Compound  Case  Functional  Remark  Common logarithm of the elementary-step rate constant in s⁻¹ at 25 °C, referenced to the adsorbed state  Common logarithm of the elementary-step rate constant in s⁻¹ at 250 °C, referenced to the adsorbed state  Common logarithm of the elementary-step rate constant in s⁻¹ at 600 °C, referenced to the adsorbed state
amorphous SiO2 with 4.1 OH per nm²  etch step (*O)Si(OH)3 + H2O(g) + H2O(g) → *OH + H2O(g) + Si(OH)4(g) (H2O breaking the last Si-O back bond, with a second H2O as the proton's relay; once the site has reacted with 1 H2O), at a site where one Si atom starts bonded to O at 1.61, O at 1.62, O at 1.63, O at 1.64 Å, 1.45 nm² cell  transition-state theory on HSE06-D3(BJ)//r2SCAN+rVV10  r2SCAN+rVV10 missed its lab check on barriers; a higher saddle may lie on the way; one patch of a glass that a learned potential made; one site of one small amorphous model; the products lie above the transition state; the surface is metastable, as it has a lower form  -19.5  -6.3  0.7